DFT results

We ran DFT-r2SCAN on monoclinic Rb3CePu2O9 (Cm) and found that its cell volume per atom is 16.6 Å3/atom.
We ran DFT-r2SCAN on tetragonal SrMgIn6 (P4/mmm) and found that its resistivity × MFP, worst axis is 19.0 ×10⁻¹⁶ Ω m².
We ran DFT-r2SCAN on CaZrZn2 (P4/mmm) and found that its volume-specific absorption cross-section σ_abs/V of a small sphere in H₂O (400–700 nm) is 18 μm²/μm³ and its volume-specific absorption cross-section σ_abs/V of a small sphere in H₂O (700–1350 nm) is 5.7 μm²/μm³.
We ran DFT-r2SCAN on hexagonal Hf4C2TeS (P-6m2) and found that its electronic density of states at the Fermi level N(EF) is 0.17 per eV per atom.